First-principles data

tungsten monocarbide in P-6m2, No. 187, unsupported Ø 0.85 nm nanowire with [2-1-10] axial orientation, made, 16 atoms per unit cell, composition W8C8 | DFT-r2SCAN (remark: not checked against measurements; magnetic here, unlike the bulk, perhaps spuriously) | excess energy with respect to bulk at 0 K: 1.281 eV per atom | excess energy per unit nominal surface area at 0 K: 4.19 J/m2
amorphous HfO2 with 6.7 OH/nm², pentakis(dimethylamido)tantalum adsorbed, simulation cell cross-section 1.19 nm² | transition-state theory on ωB97M-V//r2SCAN+rVV10 (remark: not checked against measurements; a lower, reacted state exists; one patch of a glass that a learned potential made) | Arrhenius E_des for intact molecular desorption at 250 °C: 1.28 eV | log10 k_des (k_des in s⁻¹) for desorption of the intact molecule at 150 °C: 4.9 | log10 k_des (k_des in s⁻¹) for desorption of the intact molecule at 250 °C: 7.9 | log10 k_des (k_des in s⁻¹) for desorption of the intact molecule at 350 °C: 9.8 | log10 k_des (k_des in s⁻¹) for desorption of the intact molecule at 450 °C: 11.2